First-principles data

compound & system & functional & remark & result \\
\hline
CeO$_{2}$(110)–Pt(111) interface & - & r2SCAN+rVV10 with HSE06 band edges & - & barrier height Φ$_{Bn}$ 1.21 eV \\
GaAs(110) contacted by NbP(001) & - & r2SCAN+rVV10 with HSE06 band edges & this method failed a lab check: a barrier's change between two metals on one substrate & barrier height Φ$_{Bn}$ 0.92 eV; barrier height Φ$_{Bp}$ 0.39 eV \\
Al$_{0.5}$La$_{0.5}$O$_{1.29}$N$_{0.14}$/4H-SiC gate stack & - & r2SCAN with hybrid band edges & a learned potential made the glass; this method failed a lab check: barrier for electrons & conduction band offset (Al$_{0.5}$La$_{0.5}$O$_{1.29}$N$_{0.14}$ relative to 4H-SiC) 0.627 eV \\
Pmmn Cu3Sn(100) on P63/m Ca5P3O12F(10-11) & - & r2SCAN+rVV10 with HSE06 band edges & this method failed a lab check: a barrier's change between two metals on one substrate & barrier height Φ$_{Bn}$ 3.74 eV; barrier height Φ$_{Bp}$ 3.80 eV \\
β-gallia-type Al$_{2}$O$_{3}$(100)–Ir(001) interface & - & r2SCAN+rVV10 with HSE06 band edges & - & barrier height Φ$_{Bn}$ 3.24 eV \\
I4/mcm Fe2B(101) on Pnma Ca2GeO4(100) & - & r2SCAN+rVV10 with HSE06 band edges & this method failed a lab check: a barrier's change between two metals on one substrate & barrier height Φ$_{Bn}$ 1.69 eV; barrier height Φ$_{Bp}$ 3.77 eV \\
interfacial W_Ni in NiSi(100)/Si(111) & areal density 1.3 × 10¹⁴ cm⁻² & HSE & an idealized interface; the same calculation in r2SCAN failed its lab check & Φ$_{Bn}$ 0.44 eV; valence-band Schottky barrier 0.71 eV \\
TiAl2 on 6H-SiC(0001) & - & r2SCAN with HSE06 band edges & this method failed its lab check & barrier height Φ$_{Bn}$ 0.55 eV; barrier height Φ$_{Bp}$ 2.36 eV \\
amorphous Ga0.9B0.1O1.5 on GaN & - & r2SCAN with hybrid band edges & a learned potential made the glass; this method failed a lab check: barrier for electrons & conduction band offset (Ga$_{0.9}$B$_{0.1}$O$_{1.5}$ relative to GaN) 0.541 eV \\
NbSi$_{2}$ on InGaAs$_{2}$(001) & - & r2SCAN with HSE06 band edges & this method failed a lab check: a barrier's change between two contacts on one III–V crystal; this method failed a lab check: a barrier's change between two nitrides or other such compounds on Si or Ge & barrier height Φ$_{Bn}$ -0.23 eV; barrier height Φ$_{Bp}$ 0.75 eV \\
ErAs on InGaAs2(001) & - & r2SCAN with HSE06 band edges & this method failed a lab check: a barrier's change between two contacts on one III–V crystal; this method failed a lab check: a barrier's change between two nitrides or other such compounds on Si or Ge; 4f levels left out & barrier height Φ$_{Bn}$ 0.13 eV; barrier height Φ$_{Bp}$ 0.38 eV \\
BiOCl(001)–Ni(111) interface & - & r2SCAN+rVV10 with HSE06 band edges & - & barrier height Φ$_{Bn}$ -0.07 eV \\